Within r2SCAN, Ir$_{4}$In$_{3}$Pb$_{3}$ (P2/m) (superlattice period 1 + 1) is found to have a volume of 20.7 Å³ per atom.

PrFeGe$_{3}$ (I4mm) was studied in PBEsol, where its density of states within about 0.4 eV of the Fermi level equals 1.647 states/eV per atom, its spin polarisation near the Fermi level equals 72.65 % and its largest spin moment on one atom equals 1.958 μB.

Hg$_{2}$SnGeP$_{4}$ (I$\bar{4}$) was studied in r2SCAN, where its volume equals 23.9 Å³ per atom.

MgSnSe$_{2}$ (P4/mmm) (superlattice period 1 + 1) was studied in HSE06, where its density of states within about 0.4 eV of the Fermi level equals 0.054 states/eV per atom.